DFT results

DFT-r2SCAN gives TaNb₅Bi₆ (space group #8) a ρ_calc of 11.43 g/cm³, an average nearest-neighbour interatomic distance of 2.873 Å, a lattice parameter a of 13.11 Å, a cell length b of 3.828 Å, a unit-cell edge length c of 11.50 Å and a ∠(a, c) of the conventional cell of 107.0 deg.
Measurements on ZnSe (F-43m) find a density of 5.27 g/cm³ (300 K). PBE+D3(BJ) gives ZnSe (space group P6222) a ρ_calc of 5.886 g/cm³, an average nearest-neighbour interatomic distance of 2.484 Å, a lattice parameter a of 3.950 Å, a unit-cell edge length c of 9.042 Å and an average of the 2 shortest interatomic distances from the Zn site of 2.484 Å.